According to r2SCAN meta-GGA, Hf-doped β-Ga2O3 (C2/m, 4.17% of Ga sites substituted, 1.6×10²¹ cm⁻³) (periodic array of neutral dopants, site beside 6 O, at the undoped r2SCAN lattice, site symmetry m) (remark: not checked against measurements) has a mean nearest-neighbor distance of Hf of 2.065 Å, a shortest nearest-neighbor distance of Hf of 1.999 Å, a longest nearest-neighbor distance of Hf of 2.141 Å, a displacement of Hf from the lattice site of 0.08 Å, a mean nearest-neighbor distance of the replaced atom in the undoped host of 1.998 Å and a mean linear lattice strain if the cell were freed of 0.724 %.